Simulation summary

With scalar-relativistic MP2, we obtain for an isolated neutral H–Bi atom pair (lowest-lying state found, central collision (b = 0), energy in the centre-of-mass frame) (remark: not checked against measurements) a distance of closest approach at 300 eV of 0.3904 angstrom, a distance of closest approach at 1000 eV of 0.232 angstrom and a distance of closest approach at 3000 eV of 0.1348 angstrom.
With scalar-relativistic Hartree-Fock, we obtain for an isolated neutral Na–Al atom pair (lowest-lying state found, central collision (b = 0), energy in the centre-of-mass frame) (remark: not checked against measurements) a distance of closest approach at 1 eV of 2.228 angstrom, a distance of closest approach at 3 eV of 1.868 angstrom, a distance of closest approach at 10 eV of 1.389 angstrom, a distance of closest approach at 30 eV of 1.054 angstrom, a distance of closest approach at 100 eV of 0.790 angstrom and a distance of closest approach at 300 eV of 0.570 angstrom.
With scalar-relativistic PBE0, we obtain for an isolated pair of neutral Ga and Kr atoms (lowest electronic state found, head-on collision, by centre-of-mass energy) (remark: not checked against measurements) a distance of closest approach at 1 eV of 2.353 angstrom, a distance of closest approach at 3 eV of 2.028 angstrom, a distance of closest approach at 10 eV of 1.676 angstrom, a distance of closest approach at 30 eV of 1.374 angstrom, a distance of closest approach at 100 eV of 1.062 angstrom and a distance of closest approach at 300 eV of 0.818 angstrom.
Calculations on an isolated neutral Cu–Re atom pair (lowest-lying state found, central collision (b = 0), energy in the centre-of-mass frame) with scalar-relativistic PBE0 (remark: not checked against measurements; lacks spin-orbit coupling, which matters here) yield a distance of closest approach at 1 eV of 1.905 angstrom, a distance of closest approach at 3 eV of 1.784 angstrom, a distance of closest approach at 10 eV of 1.576 angstrom, a distance of closest approach at 30 eV of 1.340 angstrom and a distance of closest approach at 100 eV of 1.082 angstrom.